Computed values

Sb2SSeI2 (Pmn2_1), strained +1.8% in shear between [100] and [001] / SevenNet-0+D3(BJ) (machine-learned potential) / E(ε) − E(0): 0.357 meV atom⁻¹ / shear stress τ: 0.210 GPa
RbW2O6 (Fd-3m), +1.6% biaxial strain parallel to (001) / LDA (remark: doubtful) / E(ε) − E(0): 4.927 meV atom⁻¹
NbCoCu (Imma), under uniaxial strain of +1.2% in the [001] direction / PET-OMat-S (machine-learned potential) / E(ε) − E(0): 0.896 meV atom⁻¹ / uniaxial stress (tension positive): 1.839 GPa
Sn6MgZnO8, sheet, +2% biaxial strain in its plane / PBEsol / E(ε) − E(0): 6.505 meV atom⁻¹ / mean normal membrane stress (tension positive): 1.503 N/m
hexagonal CsMgCl3 (P63/mmc), -3% biaxial strain in the (0001) plane / LDA / E(ε) − E(0): 11.44 meV atom⁻¹ / mean in-plane normal stress in the tension-positive convention: -2.695 GPa
MoSeTe (P-6m2), -4.5% biaxial strain in the (0001) plane / PET-OMat-S+D3(BJ) (machine-learned potential) / E(ε) − E(0): 59.07 meV atom⁻¹ / mean in-plane normal stress in the tension-positive convention: -10.49 GPa
TiOsP (P-62m), -2% biaxial strain parallel to (10-10) / r2SCAN / E(ε) − E(0): 16.49 meV atom⁻¹ / mean in-plane normal stress in the tension-positive convention: -9.660 GPa
cubic sodium selenoantimonate, +2% biaxial strain parallel to (001) / PBEsol / E(ε) − E(0): 2.381 meV atom⁻¹ / mean in-plane normal stress in the tension-positive convention: 0.739 GPa